an isolated pair of neutral Pd and Os atoms, lowest electronic state found, relative to the separate atoms | scalar-relativistic PBE0 (remark: not checked against measurements; lacks spin-orbit coupling, which matters here) | interatomic potential energy U(r) at r = 1.1 Å: 150.3 eV | interatomic potential energy U(r) at r = 1.2 Å: 92.28 eV | interatomic potential energy U(r) at r = 1.3 Å: 56.64 eV | interatomic potential energy U(r) at r = 1.4 Å: 34.80 eV | interatomic potential energy U(r) at r = 1.5 Å: 21.05 eV | interatomic potential energy U(r) at r = 1.6 Å: 12.52 eV